[r2SCAN meta-GGA] extra Ba atom in porous organosilicate dielectric (SiCOH) with 2 CH3 : 3 Si, q = 0, average of the lowest-energy sites of the cells (remark: this method missed its lab check; the glass is a bond-switching model): nearest-neighbour distance from Ba = 2.38 angstrom